trimethylsilylated amorphous SiO2 (2.1 OSi(CH3)3 nm⁻², 2.1 OH nm⁻²), etch step (*O)3Si(OH) + HF(g) → (*O)3SiF + H2O(g) (HF replacing OH), Si center with Si-O distances of 1.60, 1.61, 1.62 and 1.65 Å before reaction, 1.62 Å bond cleaved, 1.45 nm² simulation cell; transition-state theory on HSE06-D3(BJ)//r²SCAN+rVV10 with a CCSD(T) cluster correction (remark: r2SCAN+rVV10 missed its lab check on barriers; one patch of a glass that a learned potential made; one site of one small amorphous model); decadic logarithm of the barrier-crossing frequency per vacant site in s⁻¹ from the gas at 1 Torr and 25 °C -12.4; decadic logarithm of the barrier-crossing frequency per vacant site in s⁻¹ from the gas at 1 Torr and 250 °C -6.2; decadic logarithm of the barrier-crossing frequency per vacant site in s⁻¹ from the gas at 1 Torr and 600 °C -2.8; log10(k/s⁻¹) for barrier crossing from the adsorbed state at 25 °C -9.2; log10(k/s⁻¹) for barrier crossing from the adsorbed state at 250 °C -0.1; log10(k/s⁻¹) for barrier crossing from the adsorbed state at 600 °C 4.7
non-crystalline In–Ga–Zn oxide with [In]:[Ga]:[Zn] = 3:1:2, O atom (bonded to 1 Ga and 3 Zn; 3.08 Å from the defect) at interstitial H (charge -1; as H on metal; nearest metals Zn at 1.7 Å, Ga at 1.8 Å, In at 2.6 Å, Ga at 3.2 Å and Zn at 3.2 Å); DFT (r2SCAN) (remark: such values missed their lab check; a learned potential made the glass; usually not the lowest form at this charge); oxygen-17 quadrupolar coupling C_Q -2.65 MHz; asymmetry parameter of the nuclear quadrupole interaction 0.23